At the r2SCAN level, AuAl (space group P4/nmm, no. 129) shows a heat of formation of -0.39 eV per atom. When AuAl (β) is measured, the formation enthalpy is -77.4 kJ/mol.
According to HSE06, HfTi2Ge2 (space group P4/mbm, no. 127) (remark: doubtful: it includes the strain energy of another functional's geometry) has a heat of formation of -0.70 eV per atom.
According to PBEsol, Ba2TlPCl2 (space group P-6m2) has a heat of formation of -1.38 eV per atom.
At the HSE06 level, Rb3Na2AuSb2 (space group R-3m, no. 166) (remark: doubtful: it includes the strain energy of another functional's geometry) shows a heat of formation of -0.51 eV per atom.